compound; space group; system; theory; remark; result
extra lithium atom in fluorosilicate glass (SiOF) with F content of 7%; -; charge +1, mean over cells; PBEsol on r2SCAN geometries; "not checked against measurements; the glass is a bond-switching model"; barrier to migrate 10 Å from its lowest site 0.62 eV
reactant-side complex on the gas-phase pathway from Al(CH3)3 + Si(OOH)(OSiH3)3 to Al(OOSi(OSiH3)3)(CH3)2 + CH4; -; "singlet; second reactant: a molecular model of a hydroperoxide; surface modeled: silica"; ωB97X-D3(BJ); -; "entropy at 298 K and 1 bar relative to the separated reactants -200.9 J/(mol K); Al-O distance (additional bond between the two reactants) 2.03 Å; Al-O Mayer bond order (additional bond between the two reactants) 0.38; total Hirshfeld charge on the first reactant's atoms -0.19 e"
pristine rhodium (111) substrate; -; "C atom (in CH3; bonded to 3 H, and to 3 Rh of the surface) of reacted GaMe3 (split into CH3Ga (on Rh) and 2 × CH3 (on Rh)), coverage 1.01 per nm²"; RPBE ΔSCF on r2SCAN+rVV10 geometries; "its lab check passed, but had no case like this; other products may be lower"; core-level C 1s binding energy (from the Fermi level, calibrated to one measured line) 284.15 eV
gaseous SnCl3(NMe2); -; -; PBE0-D3(BJ); -; "dipole moment 2.88 D; HOMO energy -7.18 eV; calculated HOMO-LUMO gap 4.82 eV; zero-point energy 224.5 kJ/mol; standard entropy at 298 K 442 J/(mol K); harmonic wavenumber of the strongest infrared band 2990 cm-1"
bare (10-10) face of AlN; -; "C atom (bonded to 3 H and Ga; one of 2 alike) of intact adsorbed GaMe3, coverage 1.08 per nm²"; HSE06 ΔSCF on r2SCAN+rVV10 geometries; "its lab check passed, but had no case like this; partly dissociated, with a bond stretched by over 18%; at best metastable, as a reacted form is lower"; core-level C 1s binding energy (from the vacuum level of the adsorbate-free surface, calibrated to one measured line) 288.43 eV
amorphous InGaZnO4; -; "O atom (neighbours Zn at 1.92 Å (which has 4 O), In at 2.08 Å (5 O), In at 2.08 Å (5 O); 3.91 Å from the defect) at an O vacancy (charge 0; the missing O was bonded to 2 In and 2 Zn; nearest metals In at 1.4 Å, Zn at 1.8 Å, In at 2.4 Å, Zn at 2.8 Å and In at 3.8 Å), 1 eV broadening, energy scale calibrated to ZnO's measured peak"; r2SCAN with a full core hole; "such values missed their lab check; a learned potential made the glass"; "onset of the O K-edge absorption (where the cross-section reaches 0.25 Mb) 531.25 eV; centroid of the O K-edge absorption (over 528 to 548 eV) 538.34 eV; peak energy of the O K-edge absorption (1st of 3 peaks) 533.1 eV; peak energy of the O K-edge absorption (2nd of 3 peaks) 535.0 eV; peak energy of the O K-edge absorption (3rd of 3 peaks) 539.6 eV"
zinc telluride; F-43m, no. 216; W at the Zn position; r2SCAN+rVV10; -; "Bader charge of the W atom (defect charge +2) 0.94 e; Bader charge of the W atom (defect charge -1) 0.50 e; Bader charge of the W atom (defect charge -2) 0.35 e"
tricarbonyl(2,3-dimethylbutadiene)ruthenium adsorbed on amorphous HfO2 with 6.7 OH per nm²; -; coverage 0.84 per nm², intact; r2SCAN+rVV10; one small patch, and a learned potential made the glass; "shortest hydrogen bond (O-H···O, from the surface's H to the acceptor) 2.00 Å; largest change in Ru-C bond length on adsorption -0.014 Å"
SiN on the Al-terminated (100) surface of RuAl; -; -; rev-vdW-DF2; -; "net Bader charge on the adsorbate -2.19 e; work function change on adsorption (one adsorbate per 1.07 nm²) 0.50 eV; highest harmonic wavenumber of the adsorbate 759 cm-1"
amorphous In-Ga-Zn-O (In:Ga:Zn = 4:2:3); -; "O atom (bonded to 2 In, 1 Ga and 1 Zn; 3.19 Å from the defect) at an O vacancy (charge 0; the missing O was bonded to 2 In, 1 Ga and 1 Zn; nearest metals In at 1.7 Å, Zn at 1.9 Å, In at 2.5 Å, Ga at 2.6 Å and Zn at 3.5 Å)"; DFT (r2SCAN); "not checked against measurements; a learned potential made the glass; it may ionize in a larger cell; with the core hole its sign may differ"; "initial-state O 1s binding-energy shift (relative to its element's mean in the defect-free film) 0.34 eV; initial-state O 1s binding-energy shift (relative to the same atom without the defect) 0.09 eV"
the gas-phase reaction Hf(MeCp)2Me(OMe) + H2O → Hf(MeCp)Me(OH)(OMe) + MeCpH; -; -; ωB97M-V//PBE0-D3(BJ); "not checked against measurements; the barrier from the reactants' complex may be much higher"; "activation enthalpy at 298 K (one step, from separated reactants) 81.2 kJ/mol; Gibbs energy of activation at 298 K and 1 bar (one step, from separated reactants) 125 kJ/mol; Gibbs energy of activation at 500 K and 1 bar (one step, from separated reactants) 157 kJ/mol; Gibbs energy of activation at 700 K and 1 bar (one step, from separated reactants) 189 kJ/mol"
calcium fluoride; Fm-3m, no. 225; fluorite-type structure, in shear on (001) along [100], other stresses relaxed; DFT (r2SCAN); past the first instability in r2SCAN; "true shear stress (at 45.5% shear strain) 11.0 GPa; true shear stress (at 49% shear strain) 10.6 GPa"
gas-phase abstraction Co(acac)2 + H → Co(CH3C(O)CHC(CH2)O)(acac) + H2; -; acac: acetylacetonate; PW6B95-D3(BJ)//ωB97X-D3(BJ); the same calculation in ωB97M-V missed its lab check on transition metals' reaction enthalpies; reaction enthalpy at 298 K -45.3 kJ/mol
gas-phase ion-pair formation e⁻ + Ti(NMe2)(OH)3 → Ti(OH)3⁺ + NMe2⁻ + e⁻; -; -; B2GP-PLYP-D3(BJ)//ωB97X-D3(BJ); not checked against measurements; thermochemical threshold energy at 0 K 9.96 eV
gas-phase dissociative ionization e⁻ + MgH(OiPr) → Mg(OiPr)⁺ (rearranged) + H + 2 e⁻; -; -; r2SCAN-D4//ωB97X-D3(BJ); not checked against measurements; thermochemical threshold energy at 0 K 9.95 eV
bare (100) face of TiN; -; "reaction Ru(EtCp)2 → C14H17Ru* + H* (by C-H scission, on the surface's metal atoms; Ru(EtCp)2 = bis(ethylcyclopentadienyl)ruthenium) at a full inhibitor layer of butylphosphonic acid (bound by BuPO3H2 → PC4H10O3* + ½ H2; 5.6 per nm²), 1.78 nm² cell, gas at 10 Pa"; transition-state theory on r2SCAN+rVV10; "not checked against measurements; a surface atom is drawn up, over an unknown barrier; from a constrained structure, not a true saddle; its electronic state is in doubt; with estimated vibrations"; "log10 of the prefactor of the reaction from the adsorbed state in s⁻¹ (250 °C) 13.5; log10 of the rate constant of the reaction from the adsorbed state in s⁻¹ (250 °C) -79.8"